Computed values

crystal; symmetry; functional; CBM effective mass [m_0]; experiment
monoclinic CsNbO₈P₂; C2/m; r2SCAN meta-GGA; 1.70; -
RbGeBr3; R3m; r2SCAN+rVV10; 0.29; -
K2VPN4; I-4; r2SCAN meta-GGA; 2.60; -
monoclinic As₅La; P2₁/m; r2SCAN meta-GGA; 0.50; -
monoclinic AgCl₅FeTl; C2/c; r2SCAN+U+rVV10; 43.00; -
Cu3(PO4)2; R3; r2SCAN meta-GGA; 28.00; -
Sr2LaOsO6; P21/c; r2SCAN meta-GGA; 1.20; -
monoclinic C₄H₉CdCl₃N₂O; P2₁/c; r2SCAN+rVV10; 0.91; -
rhombohedral AuBaISr; R3m; r2SCAN+rVV10; 0.22; -
triclinic Br₃InZn; P1; r2SCAN+rVV10; 0.67; -
Al(HPO4)(H2PO4)·4H2O; P21; r2SCAN+rVV10; 0.50; -
monoclinic RbS₄SrTa; P2₁/m; r2SCAN+rVV10; 1.30; -
monoclinic CaMo₂O₄; Cm; r2SCAN+U; 5.20; -
tetragonal S₂Ti; I4/m; r2SCAN meta-GGA; 0.80; S2Ti (C6 (CdI2 type), P-3m1): electron mass = 1.5 m_e (9e+20 carriers per cm³, 298 K, n-type, slightly Ti-rich)
Ba4SrMo3O12; Immm; r2SCAN+U; 1.10; -
monoclinic O₇PbRb₂Si₂; C2/c; r2SCAN meta-GGA; 0.79; -
monoclinic Bi₂K₃NpS₆; C2/m; r2SCAN+rVV10; 0.85; -
orthorhombic Cl₂Zn; -; r2SCAN+rVV10; 0.45; -
monoclinic Na₃S₆Sm₂Tm; C2/m; r2SCAN meta-GGA; 0.56; -
C14H12O8SZn; P2/c; r2SCAN+rVV10; 12.00; -
monoclinic AgBr₅FeK; C2/c; r2SCAN+U+rVV10; 14.00; -
orthorhombic O₅Sb₂; Cmcm; r2SCAN meta-GGA; 0.33; -
orthorhombic F₄OOs; P2₁2₁2₁; r2SCAN+rVV10; 11.00; -
trigonal Li₁₄N₆O₃P₂; P3̄; r2SCAN meta-GGA; 0.68; -
hexagonal I₇Nb₃Te; P6₃mc; r2SCAN+rVV10; 1.40; -
monoclinic GeLi₂PbS₂Se₂; C2; r2SCAN meta-GGA; 0.48; -
orthorhombic KO₄Pt₂Rb; Amm2; r2SCAN meta-GGA; 9.10; -
orthorhombic F₅KPd₂; Pnma; r2SCAN meta-GGA; 12.00; -
monoclinic BaGeMoO₅; C2/c; r2SCAN+U; 0.79; -
tetragonal Br₂Cs₂I₄Nb; I4/mmm; r2SCAN+rVV10; 1.70; -
orthorhombic BaN₂Ta; Cmce; r2SCAN meta-GGA; 0.84; -
T′-CuO₄Pr₂; I4/mmm; r2SCAN meta-GGA; 0.80; -